Simulation summary

r²SCAN+rVV10 run on hexagonal ordered BaCuSb0.5As0.5 (P-6m2) finished: density of states at the Fermi energy = 0.11 per eV per atom
r²SCAN run on monoclinic strontium rhodium phosphide Sr2Rh2P (C2/c) finished: density of states at the Fermi energy = 0.10 per eV per atom
r²SCAN run on orthorhombic TiVCr intermetallic (Amm2) finished: density of states at the Fermi energy = 1.24 per eV per atom
r²SCAN run on tetragonal Ta5VSn2 intermetallic (P-4m2) finished: density of states at the Fermi energy = 0.89 per eV per atom
r²SCAN run on orthorhombic hafnium titanium arsenide Hf3Ti4As4 (Immm) finished: density of states at the Fermi energy = 0.49 per eV per atom
r²SCAN+rVV10 run on orthorhombic barium magnesium scandium selenide Ba2MgScSe5 (Cmc2_1) finished: density of states at the Fermi energy = 0.68 per eV per atom
r²SCAN run on orthorhombic yttrium iron iridium boride Y2Fe2Ir3B4 (Fmmm) finished: density of states at the Fermi energy = 0.35 per eV per atom
r²SCAN run on cubic double perovskite Ba2CaReO6 finished: density of states at the Fermi energy = 0.35 per eV per atom
r²SCAN run on monoclinic Sr2Pt2Ga intermetallic (C2/c) finished: density of states at the Fermi energy = 0.24 per eV per atom
r²SCAN+rVV10 run on Y4SnSe2 (Cmcm) finished: density of states at the Fermi energy = 0.63 per eV per atom
r²SCAN run on monoclinic copper niobium telluride CuNb2Te4 (C2/m) finished: density of states at the Fermi energy = 0.48 per eV per atom
r²SCAN run on orthorhombic lanthanum palladium phosphide La2Pd3P (Fmmm) finished: density of states at the Fermi energy = 0.33 per eV per atom
r²SCAN run on Ti5Sn3B (P63/mcm) finished: density of states at the Fermi energy = 0.73 per eV per atom
r²SCAN run on tetragonal Ti2FeNiIr2Ga2 (P-4m2) finished: density of states at the Fermi energy = 0.45 per eV per atom
r²SCAN run on tetragonal strontium iridium indium nitride Sr2IrInN (P4/mmm) finished: density of states at the Fermi energy = 0.59 per eV per atom
r²SCAN run on rhombohedral MgIr4Ga3 intermetallic (R-3m) finished: density of states at the Fermi energy = 0.14 per eV per atom
r²SCAN run on orthorhombic La4IrPt3 intermetallic (Pmm2) finished: density of states at the Fermi energy = 0.66 per eV per atom
r²SCAN run on Au4Al (P213) finished: density of states at the Fermi energy = 0.28 per eV per atom
r²SCAN run on tetragonal Hf2Ta2Rh intermetallic (I4/mmm) finished: density of states at the Fermi energy = 0.93 per eV per atom
r²SCAN run on tetragonal scandium iron platinum silicide Sc2FePt3Si4 (P-4m2) finished: density of states at the Fermi energy = 0.46 per eV per atom
r²SCAN run on orthorhombic Sc2ZrAg intermetallic (Imm2) finished: density of states at the Fermi energy = 0.71 per eV per atom
r²SCAN run on Y2ScAl2 (Immm) finished: density of states at the Fermi energy = 0.55 per eV per atom
r²SCAN run on W2AlSi (P4mm) finished: density of states at the Fermi energy = 0.27 per eV per atom
r²SCAN run on tetragonal MgFe2Rh4Al intermetallic (P4/mmm) finished: density of states at the Fermi energy = 0.098 per eV per atom